First-principles data

Within r²SCAN+D4, Cl6P (P-1, no. 2) is found to have a formation enthalpy of -0.68 eV/atom.